Q: What does DFT-LDA give for gadolinium-doped HfO2, antipolar orthorhombic phase (Pbca), 6.25% of cation sites doped, 1.56% of oxygen sites vacant as compensation (on a (111) polar-phase template at 0% epitaxial strain, in its own energetically favored orientation, one Hf30Gd2O63 quasirandom configuration) (remark: not checked against measurements)?
A: The smallest of the three pseudocubic lattice parameters is 5.001 angstrom, the intermediate pseudocubic lattice parameter is 5.028 angstrom and the longest pseudocubic lattice constant is 5.183 angstrom.

Q: What does harmonic transition-state theory on RPBE//rev-vdW-DF2 give for the reaction IrCp(CO)2* → Ir(CO)2* + (Cp)* on Ir(111) precovered with 7.4 O per nm² (slab area 1.61 × 10⁻¹⁴ cm² per cell) (remark: the barrier may be far too high, as the path may not begin at the reactant's lowest pose; DFT didn't follow the whole path; may be too fast, as any rise to the separated fragments isn't counted)?
A: The base-10 logarithm of the forward reaction rate constant in s⁻¹ at 200 °C is -4.6, the base-10 logarithm of the forward reaction rate constant in s⁻¹ at 300 °C is -1.5, the base-10 logarithm of the forward reaction rate constant in s⁻¹ at 400 °C is 0.6 and the common logarithm of the reaction probability per surface collision from the gas phase at 300 °C, layer blocking not included is -18.6.

Q: What does HSE give for the oxygen–magnesium complex (O_{C}–Mg_{C}) in cubic diamond (carbon) (charge -1, spin 1/2, about Cs symmetry, nucleus: C with 4 C at 1.53 to 1.55 Å, 2.34 Å from the atom with the most spin)?
A: The smallest-magnitude principal component of the carbon-13 HFC tensor is 23.3 MHz, the ¹³C hyperfine tensor eigenvalue with the second-largest absolute value is 24.0 MHz, the ¹³C hyperfine tensor eigenvalue with the largest absolute value is 32.8 MHz and the core polarisation term of the ¹³C isotropic HFCC is -2.38 MHz.

Q: What does r2SCAN+rVV10 with HSE06 band edges give for a tin atom occupying an aluminum lattice site (Sn_{Al}) in cubic Al4Sb3As (P-43m) (chemically ordered alloy) (remark: a further charge may be stable; this method missed its lab check)?
A: The maximum stable charge state is 1 e and the lowest value of q among the stable charge states is 0.00 e.

Task: estimate the DD-RSH-CAM result for a phosphorus atom occupying an oxygen lattice site (P_{O}) in monoclinic hafnium oxide (at the 4e position, surrounded by 3 hafnium and 1 oxygen atoms averaging 2.19 Å away) (remark: this method missed its lab check).
Answer: (-/3-) thermodynamic transition level above the valence band edge 6.50 eV and (-/3-) thermodynamic transition level below the conduction band edge 0.34 eV

Q: What does r2SCAN on r2SCAN+rVV10 geometries give for reacted RuO4 (split into O3Ru (on Al) and O (on Al)) on Al(111) (clean surface) (at a coverage of 0.91/nm²) (remark: other products may be lower)?
A: The work function after adsorption is 4.56 eV.

Q: What does ωB97M-V//ωB97X-D3(BJ) give for the gas-phase dissociation Sb(SMe)3⁻ → Sb(SMe)2⁻ + SMe (remark: not checked against measurements)?
A: The dissociation energy (T = 0 K) is 1.36 eV.

Task: estimate the HISS result for Zn on Hf's site near the interface of amorphous HfO2 on amorphous In3GaZn2O8 (1.7 Å into the amorphous HfO2 from interface 2, at a site bonded to 6 O) (remark: one site in one model; involves a charge at which the stack's own anions bond to each other; not converged with the cell's size; the same calculation in HSE06 missed its lab check).
Answer: effective U for charge state +1 -1.05 eV and effective U for charge state -1 -0.70 eV

Task: estimate the HISS result for an oxygen self-interstitial (O_{i}) in monoclinic gallium oxide (total spin moment of 0 μB in the 0 charge state and 1 μB in the -1 charge state, with a metastable structure in the 0 charge state) (remark: one charge is never the lowest (negative U)).
Answer: generalised configuration coordinate offset ΔQ between the 0 and -1 charge states 6.21 amu^½ Å and maximum ionic displacement between the 0 and -1 charge states 0.92 angstrom

Task: estimate the rev-vdW-DF2 result for the surface reaction Rh(acac)3(ads) → Rh(acac)2(ads) + acac(ads) on Rh(111) at an initial B coverage of 23.5 nm⁻² (1.57 nm² cell, acac: acetylacetonate) (remark: this method missed its lab check on clean surfaces' barriers; the layer has a lower arrangement that the search missed; the surface itself rearranges; the search may have missed a lower arrangement of the layer; DFT didn't follow the whole path; it binds differently on the clean surface; the clean surface's value is doubtful).
Answer: ΔEa,app (covered − clean), with gas-phase reference states 0.99 eV

Q: What does r2SCAN on HSE06 geometries give for the lanthanum–lanthanum complex (La_{Al}–La_{Al}) in alpha-alumina (R-3c) (charge +1, spin 1/2, about C1 symmetry, nucleus: La with 10 O at 2.11 to 3.05 Å, part of the defect, 2.64 Å from the atom with the most spin)?
A: The spin-up minus spin-down electron count in the atom's Voronoi cell is -0.002 electrons.

Q: What does rev-vdW-DF2 with HSE06 band edges give for Li on Mg's site in MgZnO2 (Pmc21) (an ordered alloy, with the pure elements as reservoirs) (remark: not checked against measurements)?
A: The ΔHf (EF = E_VBM + Eg/2) is 2.86 eV and the q minimizing the formation energy E_f(q) at EF = Eg/2 above the VBM is -1 e.

Q: What does r²SCAN give for CoSi (P213) (B20 structure, in tension along [100], other stresses relaxed)?
A: The lateral strain in the [010] direction at 15% elongation is -3.5 %, the lateral strain in the [010] direction at 17.5% elongation is -3.9 %, the lateral strain in the [010] direction at 20% elongation is -4.3 %, the lateral strain in the [010] direction at 22.5% elongation is -4.7 %, the lateral strain in the [010] direction at 25% elongation is -5.1 % and the lateral strain in the [010] direction at 27.5% elongation is -5.4 %.

Task: estimate the r2SCAN molecular dynamics result for one impact of a neutral 15 eV Ar atom on tungsten (110) after deposition of 14.2 O per nm² onto the bare surface (incident along the normal, on a line that passes 1.43 Å from O 1.2 Å above the top and 1.75 Å from O 1.2 Å above the top, slab at 0 K) (remark: not checked against measurements; one trajectory, not a mean).
Answer: number of ruptured substrate bonds in the final configuration 0.00

Task: estimate the r²SCAN result for an O atom (bonded to 1 In and 3 Zn; 2.83 Å from the defect) at an O vacancy holding two H (charge 0; as two H on metals; the missing O was bonded to 1 In and 3 Zn; nearest metals Zn at 1.9 Å, Zn at 2.0 Å, In at 2.1 Å, Zn at 2.7 Å and Zn at 2.9 Å) in amorphous In-Zn oxide (In:Zn = 1:2) (remark: such values missed their lab check; a learned potential made the glass).
Answer: C_Q (e²qQ/h) of ¹⁷O -1.73 MHz and EFG tensor asymmetry 0.85

Task: estimate the HSE result for V_O near the Al2O3/InP(001) interface (In-terminated InP) (3.5 Å into the amorphous Al2O3 from interface 1, the upper cation-terminated (001) face of InP against Al2O3, at a site bonded to 3 Al) (remark: one site in one model).
Answer: net spin moment of the cell at charge +1 1 μ_B, d_min(Al–Al) across the vacancy, q = +1 3.12 angstrom and highest Hirshfeld atomic spin density, on Al, q = +1 0.26 μ_B